Simulation summary

hybrid DFT (HSE06) predicts that Si-site Al in Mg$_3$Si$_2$ (P4/mbm) (on 1 of 16 sublattice sites) has an electronic DOS in a window of about ±0.4 eV centered on the Fermi energy of 0.230 states/eV per atom.

PET-OMAD-S (machine-learned potential) predicts that neutral Mg on the Al site in AlMgRh$_2$ (P4/mmm) (relative to the pure elements, supercell of 32 atoms) has a formation energy of 1.6 eV.

rVV10 gives AsCdISr (R$\bar{3}$m) (remark: without LO-TO splitting) a highest optical phonon frequency at Γ of 169 cm^-1.

DFT (LDA) predicts that a MoSb$_2$Y$_6$(10$\bar{1}$0) slab (P$\bar{6}$2m) (film 21.0 angstroms in thickness) has a WF of 3.2 eV.

PET-MAD-S 1.6 (machine-learned potential) gives a neutral N interstitial in YCu3Al2 (P6/mmm) (36-atom cell, from the pure elements) a formation energy of -0.8 eV.

MS1 gives a neutral Sr vacancy in Sr2TiAlO6 (Fm-3m) (40-atom cell, from the pure elements) (remark: doubtful: it includes the strain energy of another functional's geometry) a formation energy of 9.3 eV.

DFT-PBEsol predicts that O-site N (site 1 of 2) in tavorite FFeO$_4$S (C2/c) (on 1 of 16 sublattice sites) (remark: not the ground state) has a total spin moment m$_s$ of the cell of 19 Bohr magnetons and a maximum atom-resolved spin moment of 3.964 Bohr magnetons.

DFT (r2SCAN) predicts that Sb-site Sn in CuMgSb (Cmc2$_1$) (on 1 of 8 sublattice sites) has a substitutional energy of 0.3 eV.

DFT (r2SCAN) predicts that a CoCuS$_2$(11$\bar{2}$0) slab (R$\bar{3}$m) (film 14.9 angstroms in thickness) has a mean nearest-neighbour (NN) spacing of 2.158 Å, a geometric slab thickness excluding atomic radii of 13.38 Å and a shortest interatomic distance of 2.127 Å.

DFT-PBEsol gives Co$_5$FeZn$_2$ (I4/mmm) an atomic volume of 11 Å³ per atom.

DFT-PBEsol gives CsCl-type AlPt a compression modulus of 203 GPa.

DFT (LDA) gives CaFeB (P4/nmm) an electronic DOS in a window of about ±0.4 eV centered on the Fermi energy of 0.858 states/eV per atom, an electron spin polarization in an energy window around E$_F$ of -26.65 % and a maximum atom-resolved spin moment of 0.705 Bohr magnetons.